formula; space group; system; method; remark; formation energy [eV]
Ge₅Si; P2₁, monoclinic; neutral vacancy on the Ge sublattice (V_Ge) (site 2 of 5), 24-atom supercell, Si-rich conditions; LAK; doubtful: it includes the strain energy of another functional's geometry; 3.1
Sc₇As₂Te₂; Imm2, orthorhombic; neutral vacancy on the Sc sublattice (V_Sc) (5-fold site), 33-atom host supercell, chemical potentials taken from the elemental phases; PET-OMAD-S (machine-learned potential); -; 1.8
Cd₅S₂Se₃; C2, monoclinic; neutral O interstitial (Oᵢ), 40-atom host supercell, chemical potentials taken from the elemental phases; vdW-DF2; doubtful: it includes the strain energy of another functional's geometry; 0.3
Zn₃S₂Te; R3m, rhombohedral; neutral vacancy on the Te sublattice (V_Te), 24-atom host supercell, chemical potentials taken from the elemental phases; SevenNet-0 (machine-learned potential); -; 2.2
SnPd₂SrAs; P4/nmm, tetragonal; neutral vacancy on the As sublattice (V_As), 30-atom host supercell, chemical potentials taken from the elemental phases; r2SCAN; -; 1.1
Sn₄ZrS₂Se₈; P3m1, trigonal; neutral vacancy on the Sn sublattice (V_Sn) (site 3 of 4), 45-atom host supercell, chemical potentials taken from the elemental phases; LAK; doubtful: it includes the strain energy of another functional's geometry; 5.7
Ga₄Au₃La₂Mg; P-4m2, tetragonal; neutral vacancy on the Ga sublattice (V_Ga) (site 3 of 3), 30-atom host supercell, chemical potentials taken from the elemental phases; r2SCAN+SOC; doubtful: it includes the strain energy of another functional's geometry; 1.4
YSc2In3N6; P4mm; neutral Sc-on-In antisite (site 1 of 3), 48-atom cell, from the pure elements; HSE06; doubtful: it includes the strain energy of another functional's geometry; -4.6
In₃Rh₂Hf₃; P31m, trigonal; neutral Rh-on-Hf antisite (Rh_Hf), 48-atom host supercell, chemical potentials taken from the elemental phases; rev-vdW-DF2; doubtful: it includes the strain energy of another functional's geometry; 1.4
Mn3FeSi4; R3; neutral Fe-on-Si antisite (next to 1 Fe, 6 Mn and 6 Si), 32-atom cell, from the pure elements; LDA; doubtful: it includes the strain energy of another functional's geometry; 1.8
GaN; P4₂/mnm, tetragonal; neutral vacancy on the Ga sublattice (V_Ga), 32-atom supercell, Ga-rich conditions; r2SCAN; -; 7.3
Pd3AuP8; R-3; neutral Au-on-Pd antisite, 24-atom cell, from the pure elements; HSE06; doubtful: it includes the strain energy of another functional's geometry; 1.8
Sn₃TiS₈; R-3m, rhombohedral; neutral vacancy on the S sublattice (V_S) (next to 2 Sn and 1 Ti), 24-atom host supercell, chemical potentials taken from the elemental phases; LDA; doubtful: it includes the strain energy of another functional's geometry; 1.2
Ge₃Si; Cm, monoclinic; neutral vacancy on the Ge sublattice (V_Ge) (site 2 of 12), 64-atom supercell, Si-rich conditions; r2SCAN; doubtful; 2.6
Ga₂SrO₄; I-42d, tetragonal; neutral vacancy on the Sr sublattice (V_Sr), 28-atom host supercell, chemical potentials taken from the elemental phases; PBEsol; -; 9.0
CdHg5Te6; P3m1; neutral Te vacancy (site 5 of 6), 36-atom cell, from the pure elements; OFR2; doubtful: it includes the strain energy of another functional's geometry; 1.6
Ga₆InAs₄Sb₃; P1, triclinic; neutral vacancy on the Sb sublattice (V_Sb) (site 1 of 3), 28-atom host supercell, chemical potentials taken from the elemental phases; HSE06; doubtful: it includes the strain energy of another functional's geometry; 2.9
Zn₃Cd₅Se₈; P3m1, trigonal; neutral vacancy on the Se sublattice (V_Se) (site 3 of 8), 48-atom host supercell, chemical potentials taken from the elemental phases; r2SCAN+SOC; doubtful: it includes the strain energy of another functional's geometry; 3.3
PdPbF6; R-3m; neutral Pb vacancy, 32-atom cell, from the pure elements; PBEsol; -; 7.2
KC2N2I; C2/m; neutral N vacancy, 24-atom cell, from the pure elements; SevenNet-0 (machine-learned potential); -; 4.3
Mg₄SrBa; F-43m, cubic; neutral vacancy on the Mg sublattice (V_Mg), 24-atom host supercell, chemical potentials taken from the elemental phases; LAK; doubtful: it includes the strain energy of another functional's geometry; 1.0
NiPtCo₂; I4/mmm, tetragonal; neutral Pt-on-Co antisite (Pt_Co), 36-atom host supercell, chemical potentials taken from the elemental phases; r2SCAN+rVV10; doubtful: it includes the strain energy of another functional's geometry; 0.0
GaZn₃Pt₄Ca₂; P-4m2, tetragonal; neutral vacancy on the Ca sublattice (V_Ca), 30-atom host supercell, chemical potentials taken from the elemental phases; r2SCAN+SOC; doubtful: it includes the strain energy of another functional's geometry; 3.8
Sc3Pd2Ge4; C2/m; neutral Sc vacancy (13-fold site), 27-atom cell, from the pure elements; PET-MAD-S 1.6 (machine-learned potential); -; 3.0